First-principles data

compound & symmetry & system & method & remark & result \\
\hline
GaSb & F-43m & under a constant hydrostatic tension of 2 GPa, in tension along [100], other stresses relaxed, stress and strain counted from the hydrostatic state & r²SCAN & not checked against measurements & ideal tensile strength σ_ideal at the first Cauchy stress maximum 12.0 GPa; engineering tensile strain at peak stress 30 % \\
an extra Ru atom in amorphous La2Hf2O7 & - & charge 0, mean over cells' lowest sites & r2SCAN+rVV10 on r2SCAN geometries & not checked against measurements; a learned potential made the glass & solution energy referenced to bulk Ru 2.79 eV; solution energy (atomic Ru reference) -3.88 eV \\
aqueous Hf-O scission with F⁻ as the etching species (Hf(OH)3-OHf(OH)3 cluster for HfO2) & - & 2 extra explicit H2O, [etchant] = 1 M, incoming ligand coordinates to the metal first & LC-ωPBE-D3(BJ)/SMD//B3LYP-D4 & this method missed its lab check; includes the metal's uptake of water; the metal may hold too few waters; forms with a further bridge, which can be much lower, were left out & ΔGRC relative to isolated reactants (T = 25 °C) -40.1 kJ/mol; ΔG_TS1 relative to the sum of the isolated reactants (Hf–F bond making, T = 25 °C) -21.6 kJ/mol; ΔG of the first intermediate (bond unbroken, new non-aqua ligand on the metal) vs. separated reactants at 25 °C -99.0 kJ/mol; G(TS2) − G(separated reactants) for H transfer at 25 °C -50.0 kJ/mol; ΔG(IM2) relative to isolated reactants (bond unbroken, new metal-bound group other than H₂O, T = 25 °C) -104.6 kJ/mol; Gibbs free energy change from the isolated reactants to the third transition state (coupled Hf-O cleavage and H transfer) at 25 °C -49.4 kJ/mol \\
amorphous In-Ga-Zn-O (In:Ga:Zn = 4:2:3) & - & O atom (bonded to 2 In and 1 Ga; 3.72 Å from the defect) at an O vacancy holding one H (charge -1; as H on metal; the missing O was bonded to 3 In and 1 Zn; nearest metals In at 2.0 Å, In at 2.0 Å, Zn at 2.3 Å, In at 2.7 Å and Zn at 3.2 Å) & LAK on r2SCAN geometries & such values missed their lab check; a learned potential made the glass; it may ionize in a larger cell; metals trap two of the electrons, and in HSE06 such forms are almost never as stable as charge +1 & ¹⁷O QCC (C_Q) 4.77 MHz \\